DFT results

Ga₆AuAc (P4/mmm) by DFT (r2SCAN) → first-neighbor distance r(Ga–Ga) 2.48 Å, closest Au–Ga contact distance 2.65 Å, closest Ac–Ga contact distance 3.42 Å
ordered In₀.₇₅Ga₀.₂₅ (Pmmn) by DFT (r2SCAN) → closest In–Ga contact distance 2.95 Å
Mn₂O₅P (Pnnm) by r2SCAN+U → closest P–O contact distance 1.53 Å, closest Mn–O contact distance 1.85 Å
AgCu₄Sc (F4̄3m) by DFT (r2SCAN) → first-neighbor distance r(Cu–Cu) 2.44 Å, closest Cu–Ag contact distance 2.87 Å, closest Sc–Cu contact distance 2.87 Å